Simulation summary

ZrTaTi6Si8 in Pmm2, at 12 GPa by PBEsol => density of states within about 0.4 eV of the Fermi level 0.536 states/eV per atom
PbSiGe2 in P3m1, on the lattice of SnSiGe2 by PBE => density of states within about 0.4 eV of the Fermi level 0.156 states/eV per atom
NbW3S8 in Imm2 by r2SCAN+D3(BJ) => density of states within about 0.4 eV of the Fermi level 0.245 states/eV per atom
Ag3CuNi2Sn2 in Pm by LDA => density of states within about 0.4 eV of the Fermi level 0.424 states/eV per atom
Nb3AsP2 in Cm, Cm order with 25% unlike pairs by LDA => density of states within about 0.4 eV of the Fermi level 0.273 states/eV per atom
Ni in Fm-3m, spins alternating (001) planes by WC (remark: doubtful) => density of states within about 0.4 eV of the Fermi level 2.107 states/eV per atom
Cu6FeGeS8 in F-43m, -2.4% biaxial strain parallel to (001) by PBE => density of states within about 0.4 eV of the Fermi level 0.507 states/eV per atom, spin polarisation near the Fermi level 7.87 %, largest spin moment on one atom 2.539 μB
WMo2N3 in P63/mmc, -2.4% biaxial strain in the (0001) plane by WC => density of states within about 0.4 eV of the Fermi level 0.465 states/eV per atom
YMn3V3Ge6 in P6mm, keeping the YMn3Nb3Ge6 lattice by AM05 => density of states within about 0.4 eV of the Fermi level 0.654 states/eV per atom, spin polarisation near the Fermi level 2.42 %, largest spin moment on one atom 2.264 μB
Ru2CoNiSi8 in C2/m by r2SCAN => density of states within about 0.4 eV of the Fermi level 0.194 states/eV per atom
Si5C7 in Cm by PBEsol => density of states within about 0.4 eV of the Fermi level 0.096 states/eV per atom
corundum-type V2O3, non-spin-polarized by WC (remark: doubtful) => density of states within about 0.4 eV of the Fermi level 0.948 states/eV per atom